Compound & Space group & Method & Remark & Result \\
\hline
Th3GeO4 & P4/mmm & r²SCAN & - & magnetic moment per atom 0.0 μB/atom \\
MgGeN2(120) with a Ti3AlC2(0001) overlayer & - & r²SCAN+rVV10 & - & shortest interfacial contact distance 1.94 Å; interfacial dipole 1.32 eV \\
film of BeSiN2(010) on InSe(0001) (P63/mmc) & - & r²SCAN+rVV10 with HSE06 band edges & - & E_v(BeSiN2) - E_v(InSe) -1.51 eV; E_c(BeSiN2) - E_c(InSe) 3.87 eV \\
Fd-3m Ge(110) on Fd-3m Gd2Ti2O7(110) & - & r²SCAN+rVV10 with HSE06 band edges & 4f levels left out & E_v(Ge) - E_v(Gd2Ti2O7) 3.63 eV; E_c(Ge) - E_c(Gd2Ti2O7) -0.188 eV \\